the study of a defect (r2SCAN+rVV10, against HSE06's band edges) run on Bi4Te3Se3 (R3m), interstitial Ga finished: defect formation energy (DFE) with EF at the center of the band gap, under defect-favoring growth conditions = 0.38 eV, interstitial E_f at EF = Eg/2 (elemental chemical potential) = -0.36 eV
the study of a defect (r2SCAN, against HSE06's band edges, with one trapped carrier's self-interaction removed) run on CdZn4Se4S (Imm2), Ag on Cd's site finished: defect formation energy (DFE) with EF at the center of the band gap, under defect-favoring growth conditions = 0.22 eV
the study of a defect (r2SCAN, against HSE06's band edges) run on orthorhombic Ta₂Bi₂SrO₉ (Cmc2₁), substitutional Cr impurity at the Bi site finished: defect formation energy (DFE) with EF at the center of the band gap, under defect-favoring growth conditions = 1.76 eV
the study of a defect (r2SCAN, against HSE06's band edges) run on Cd3BeS4 (I-42m), Pb on Cd's site finished: defect formation energy (DFE) with EF at the center of the band gap, under defect-favoring growth conditions = 0.72 eV, defect formation energy at mid-gap on the lowest-energy site under the most favorable growth conditions = 0.72 eV